| formula | symmetry | case | theory | remark | result |
|---|---|---|---|---|---|
| monoclinic SrP3 | C2/m | - | ensemble Monte Carlo (on r²SCAN's valleys corrected by HSE06) | - | electron vd at 100 kV/cm, 600 K 0.58 10⁷ cm/s |
| rhombohedral Ba2HgO3 | R-3m | bands: hse06, direction: fastest, kelvin: 600, field: 100, length: 50, deformation: 0.5 | ensemble Monte Carlo (on r²SCAN's valleys corrected by HSE06, with an input set by hand) | with an input chosen by hand | electron vd at 100 kV/cm, 600 K 0.04 10⁷ cm/s; average energy per electron at 600 K in an electric field of 100 kV/cm 0.092 eV; transient electron drift velocity averaged over the initial 50 nm at 100 kV/cm and 600 K 0.04 10⁷ cm/s; MC-simulated electron mobility μn along the applied field at T = 600 K 4 cm²/Vs |